diffusion of the pair of substitutional Si and a vacancy on Ta sites along the (10-13) twin boundary in WC-type TaN
functional: RPBE
remark: not checked against measurements; not relaxed in its magnetic state
defect segregation energy with respect to bulk TaN (negative = bound): -2.99 eV